Compound  System  Functional  Remark  ¹³⁹La isotropic hyperfine coupling constant [MHz]  Lanthanum-139 axial hyperfine parameter b (with A∥ = a + 2b) [MHz]
A-La2O3  Mn-on-La substitution (MnLa), charge +1, spin 3/2, about Cs symmetry, nucleus: La with 7 O at 2.36 to 2.70 Å, 3.95 Å from the atom with the most spin, mean of 2 alike  DFT-HSE06  hardly checked against measurements for such a metal; this charge is never the stable one; the isotropic part lacks core polarization  -0.53  -0.45
baddeleyite-type HfO2  La–Y defect pair (LaHf–YHf), charge -1, spin 1/2, about C1 symmetry, nucleus: La with 7 O at 2.24 to 2.44 Å, part of the defect, 2.3 Å from the atom with the most spin  DD-PBE0 on HSE06 geometries  this charge is never the stable one; the isotropic part lacks core polarization  170  53.8
zircon (O4SiZr)  F–La defect pair (FO–LaZr), charge -1, spin 1/2, about Cs symmetry, nucleus: La with 7 O at 2.31 to 2.48 Å and 1 F at 2.54 Å, part of the defect, 3.78 Å from the atom with the most spin  r2SCAN on HSE06 geometries  hardly checked against measurements for such a metal; this charge is never the stable one; the isotropic part lacks core polarization  -0.42  0.17